Computed values

crystal & symmetry & method & remark & top optical phonon [cm-1] \\
\hline
HfWO4 & Cmmm & SevenNet-0 (machine-learned potential) & doubtful: it relaxed to a cell whose proportions differ from the given one's by over 8%; without LO-TO splitting & 687 \\
Fe2Ir3Zn & P4/mmm & PET-OMat-S (machine-learned potential) & without LO-TO splitting & 301 \\
Cd2ZnSeTe2 & #8 & DFT (PBEsol) & without LO-TO splitting & 208 \\
TiIrGe & #187 & MACE-MPA-0 (machine-learned potential) & without LO-TO splitting & 258 \\
RuNi2Ga3 & #123 & DFT (PBEsol) & without LO-TO splitting & 244 \\
Sc2NbSi2 & #127 & DFT (PBEsol) & without LO-TO splitting & 405 \\
Hf2CN4 & P-3m1 & SevenNet-0 (machine-learned potential) & without LO-TO splitting & 2069 \\
MgBeSe2 & #8 & DFT (PBEsol) & without LO-TO splitting & 506 \\
Fe5Co3PdNi & #99 & DFT (PBEsol) & without LO-TO splitting & 278 \\
Mg4Zn3 & #176 & MACE-MPA-0 (machine-learned potential) & without LO-TO splitting & 262 \\
HgIn2PbCl4 & #12 & PET-OMat-S (machine-learned potential) & without LO-TO splitting & 182 \\
TiAl12 & Im-3 & PET-OMat-S (machine-learned potential) & without LO-TO splitting & 316 \\
Ir2Sn3 & #15 & DFT (PBEsol) & without LO-TO splitting & 221 \\
V5GaGe2 & #140 & PET-MAD-S 1.6 (machine-learned potential) & without LO-TO splitting & 359 \\
BaCdOS & #186 & DFT (PBEsol) & without LO-TO splitting & 513 \\
NaBeP & P-6m2 & MACE-MPA-0 (machine-learned potential) & without LO-TO splitting & 583 \\